Calculated properties

With PBE+U, we obtain for tetragonal Sn<sub>2</sub>Ni<sub>9</sub>Gd in P4/mbm, tetragonal a cell length a of 8.201 Å and a cell parameter along the c axis of 4.887 Å.
With PBE, we obtain for In2GaAlO4 in P-3m1 a cell length a of 2.984 Å, a cell parameter along the c axis of 13.15 Å, a density of 6.394 g/cm³ and a mean NN distance of 2.064 Å.